Compound & Case & Functional & Remark & Base-10 logarithm of the reaction probability per incident gas molecule at 300 °C, if not blocked by the layer \\
\hline
reaction Rh(CH2CHCHCH2)(Cp)* → Rh(CH2CHCCH2)(Cp)* + H* on Rh(111) precovered with 1.9 (Cp) per nm² & lateral cell area: 1.57 nm² & harmonic transition-state theory on RPBE//rev-vdW-DF2 & DFT didn't follow the whole path; may be too fast, as any rise to the separated fragments isn't counted & -28.5 \\